DFT results

Task: estimate the one-shot HSE06 on r²SCAN+rVV10 orbitals and geometries result for a free-standing (111) slab of nonpolar orthorhombic (Pbcn) HfO2 with 4 cation layers (clean slab, indexed to a 4.9 × 5.7 × 5.2 Å bulk cell) (remark: not checked against measurements).
Answer: energy of the crystal that it was cut from relative to the bulk monoclinic (P21/c) phase 65.4 meV per cation

Task: estimate the PBEsol on r²SCAN+rVV10 geometries result for a free-standing (110) film of 4 cation layers cut from non-polar orthorhombic (Pbcn) ZrO2 (indexed on a 5.0 × 5.6 × 5.2 Å cell, with 2 H2O taken up on each face per 39 Å² cell) (remark: not checked against measurements).
Answer: energy of the crystal that it was cut from relative to the bulk monoclinic (P21/c) phase 159.5 meV per cation

Task: estimate the r²SCAN+rVV10 result for a free-standing (001) film of 2 cation layers cut from polar orthorhombic (Pca21) Hf0.5Zr0.5O2 (polar axis c, Hf and Zr in alternate planes, bare, faces named by its polarization as cut) (remark: not checked against measurements).
Answer: energy of the crystal that it was cut from relative to the bulk monoclinic (P21/c) phase 39.3 meV per cation